Computed values

According to DFT-HSE06, Ta4WN5 (P-6m2) has a formation energy from the elements of -1.02 eV atom⁻¹.
At the DFT-HSE06 level, cubic K<sub>2</sub>NaAuF<sub>6</sub> (Fm-3m, cubic) (remark: doubtful: a missing or small moment may come from starting with too little spin, or none) shows a formation energy from the elements of -1.98 eV atom⁻¹.
According to r²SCAN+rVV10, hexagonal TaRh<sub>3</sub> (P6<sub>3</sub>/mmc, hexagonal) (on the lattice of WRh3) has a density of states within about 0.2 eV of the Fermi energy of 0.619 states/eV per atom.
At the r²SCAN+rVV10 level, Ti2V2CN3 (Cmmm) shows a formation energy from the elements of -1.46 eV atom⁻¹.
At the DFT-PBEsol level, TaRh2Al (P4/mmm) shows a Debye temperature from elastic wave velocities of 427.8 K.
At the SevenNet-0 (machine-learned potential) level, monoclinic Pb<sub>2</sub>HfGeN<sub>4</sub> (Cm, monoclinic) shows a formation energy from the elements of -0.27 eV atom⁻¹.
According to DFT-r2SCAN, orthorhombic RhGeO<sub>4</sub> (Cmmm, orthorhombic) (+2% uniaxial strain along [010]) (remark: without LO-TO splitting) has an ω<sub>max</sub>(Γ) of 780 cm⁻¹.
According to DFT-PBEsol, tetragonal TaIrAl (I4mm, tetragonal) has a formation energy from the elements of -0.60 eV atom⁻¹.